InGaNAs in P3m1, neutral In-on-Ga antisite (next to 1 N), 32-atom cell / DFT-PBEsol / largest host-atom relaxation distance 0.166 Å
antifluorite disodium oxide, point defect Cu(i)^{0}, 48-atom host supercell / DFT-r2SCAN / largest host-atom relaxation distance 1.160 Å
rhombohedral BFO, point defect F(i)^{0}, 30-atom host supercell / DFT-PBEsol / largest host-atom relaxation distance 0.537 Å
post-perovskite magnesium metagermanate in #63, point defect V(O)^{0} (2-fold site), 30-atom host supercell / DFT-PBEsol / largest host-atom relaxation distance 0.249 Å